DFT results

According to VASP (PBE-TS), GeO2 in the SSZ-35 (STF) framework at 8 bar and 395 K (10% SF6 in N2, emptied to 0.02 bar) has a share released of 18.2 %.
According to our DFT code (r²SCAN-D4), SiO2 (ATO, 360 K, 6 bar) (20% Xe in Kr, emptied to 0.02 bar) has a share released of 94.4 %.